Computed values

crystal; symmetry; case; method; remark; strain averaged over the two transverse directions [%]
InAlN2; P3m1; +1.5% uniaxial strain along [0001]; GGA-PBEsol; -; -0.367
zircon-type LuPO4; I41/amd; -3% uniaxial strain along [001]; r2SCAN meta-GGA; -; 0.974
ZnCrF6; R-3; -2.4% uniaxial strain along [0001]; HSE06 hybrid DFT; -; 1.193
Ba2LaRuO6; R-3; +2% uniaxial strain along [0001]; HSE06 hybrid DFT; not the ground state; -0.689